r2SCAN meta-GGA run on tetragonal KNa2BN2 (I4/mmm) finished: me* = 0.45 m_0
r2SCAN meta-GGA run on monoclinic GeSi2N4 (P2_1/m) finished: me* = 0.44 m_0